Calculated properties

compound & space group & system & theory & remark & minimum over k of Ec(k) − Ev(k) in r2SCAN-based G0W0 [eV] & smallest vertical gap minus band gap by single-shot GW on r2SCAN orbitals [eV] \\
\hline
PdSeCl & C2/m & start: r²SCAN & G0W0@r²SCAN & - & 1.67 & 0.33 \\
BeBrF & P21/c & start: r²SCAN & G0W0@r²SCAN & - & 9.00 & 0.00 \\
CsBrF6 & R-3 & - & G0W0@r²SCAN & - & 7.42 & 0.00 \\
CsPrPt2 & R-3m & start: r²SCAN & G0W0@r²SCAN & 4f levels left out & 0.68 & 0.00 \\